Simulation summary

Calculations on the (110) surface of Pt2Zr4C (Fd-3m) with DFT-r2SCAN yield a work function of 3.53 eV.
Calculations on the (110) surface of BaLi2As (P4/nmm) with r2SCAN+rVV10 yield a work function of 2.29 eV.
With DFT-r2SCAN, we obtain for the (21-31) surface of Cu3IrLa2 (R-3m) a work function of 2.70 eV.
With DFT-r2SCAN, we obtain for the (103) surface of NiMn2 (I4/mmm) a work function of 4.39 eV.
With DFT-r2SCAN, we obtain for the (11-21) surface of RuB (P-6m2) a work function of 4.48 eV.
With DFT-r2SCAN, we obtain for the (10-2) surface of Pd5B (P21/c) a work function of 4.43 eV.
Calculations on the (101) surface of V2Sc2C3 (C2/m) with r2SCAN+rVV10 yield a work function of 3.62 eV.
Calculations on the (001) surface of Ga8Rh3Er3 (Immm) with DFT-r2SCAN yield a work function of 4.11 eV.